At the r2SCAN+rVV10 level, Bi₃ScSe₆ [P2₁/m, #11] shows an elastic constant C44 of 6.8 GPa, an elastic constant C55 of 10.8 GPa, an elastic constant C66 of 10.2 GPa, an elastic constant C15 of 2.0 GPa, an elastic constant C25 of 3.8 GPa and an elastic constant C35 of -0.2 GPa.
At the r2SCAN+U level, Na₂UPuBr₈ [P2/m, #10] shows a mean Na Bader volume of 10.1 Å^3, a mean U Bader volume of 23.2 Å^3, a mean Pu Bader volume of 21.8 Å^3 and a mean Br Bader volume of 43.1 Å^3.